| Compound | Symmetry | Case | Theory | Result |
|---|---|---|---|---|
| MgCd7O8 | P3m1 | In on Cd's site, site 1b at 1/3 2/3 0.49 | DD-RSH-CAM | (+/0) CTL above the VBM 2.19 eV; (+/0) CTL below the CBM 0.02 eV |
| wurtzite aluminum nitride | - | Zr–vacancy defect pair (Zr_Al–Vac_N) | PBE0 | (3+/2+) CTL above the VBM 0.90 eV; (2+/+) CTL above the VBM 3.06 eV; (+/0) CTL above the VBM 3.66 eV; (0/−) CTL above the VBM 4.59 eV; (−/2−) CTL above the VBM 5.21 eV |